DFT results

Cd2TiSe2S2 [Fmm2] | r2SCAN | lowest optical phonon frequency at Γ (imaginary shown as negative) 42.93 1/cm
TiNiPt5 [P4/mmm] | r2SCAN (remark: doubtful) | lowest optical phonon frequency at Γ (imaginary shown as negative) -152.7 1/cm
Ba2HfTiRh2Sb4 [C222] | PET-OMAD-S (machine-learned potential) | lowest optical phonon frequency at Γ (imaginary shown as negative) 41.39 1/cm
LaNi2As2 [I4/mmm], +1.5% biaxial strain in the (001) plane, other dimensions held | HSE06 | lowest optical phonon frequency at Γ (imaginary shown as negative) 27.52 1/cm
tetragonal HgSnN2 [No. 122], cell parameters taken from CdSnN2 | PBEsol | lowest optical phonon frequency at Γ (imaginary shown as negative) 53.69 1/cm
Sr2CaO3 [P-3m1], +1% biaxial strain in the (0001) plane, other dimensions held | PET-OMat-S (machine-learned potential) | lowest optical phonon frequency at Γ (imaginary shown as negative) 90.43 1/cm
rhombohedral BaPtSn2 [No. 166] | MACE-MPA-0 (machine-learned potential) | lowest optical phonon frequency at Γ (imaginary shown as negative) 51.75 1/cm
orthorhombic CaZnO2 [No. 63] | PBEsol | lowest optical phonon frequency at Γ (imaginary shown as negative) -55.15 1/cm | ⟨ε_∞⟩ 4.339 | static refractive index n(0) averaged over directions 2.083